Simulation summary

At the PBE+D3(BJ) level, MgCdZn₂S₄ (space group P3m1, trigonal) (-1.5% strain applied along the [11-20] axis) shows a conduction-band effective mass of 0.18 m_0.

At the LDA level, α-silicon nitride (-2.25% biaxial strain parallel to (0001)) shows a conduction-band effective mass of 0.71 m_0. As measured, Si3N4 (amorphous) has an electron mass of 0.5 m_e (film, approximate value).

According to PBE, Y₃Sc₂GaN₆ (space group P3m1, trigonal) has a conduction-band effective mass of 0.29 m_0.

At the PBEsol level, vacancy-ordered double perovskite cesium hexabromopalladate(IV) shows a conduction-band effective mass of 0.51 m_0.

At the PBE level, Al₂InN₃ (space group P-3m1, trigonal) shows a conduction-band effective mass of 0.35 m_0.

At the PBEsol level, SrBaZr₂O₆ (space group P4/mmm, tetragonal) (+2.25% shear, axes [001] and [100]) shows a conduction-band effective mass of 0.48 m_0.

At the mBJ level, Sc5AlIn2N8 (space group P2) (remark: doubtful) shows a conduction-band effective mass of 0.58 m_0.

At the r2SCAN level, HfZrTi₂O₈ (space group Amm2, orthorhombic) (remark: doubtful) shows a conduction-band effective mass of 1.18 m_0.

At the mBJ level, Pb₂GeSiO₈ (space group Cmm2, orthorhombic) shows a conduction-band effective mass of 0.19 m_0.

At the PBE level, ilmenite-type manganese metagermanate (space group R-3, rhombohedral) shows a conduction-band effective mass of 0.31 m_0.

According to PBE, Cs₂Sr₂Cl₃I₃ (space group P-4m2, tetragonal) has a conduction-band effective mass of 0.38 m_0.

According to r2SCAN, MgSn₃Cd₂O₆ (space group P4mm, tetragonal) (1.5 GPa) has a conduction-band effective mass of 1.22 m_0.